Calculated properties

monoclinic AlAsCa2O6 (space group P2_1/c) | DFT-r2SCAN (remark: without LO-TO splitting) | highest-frequency Γ mode without LO–TO splitting 814 cm-1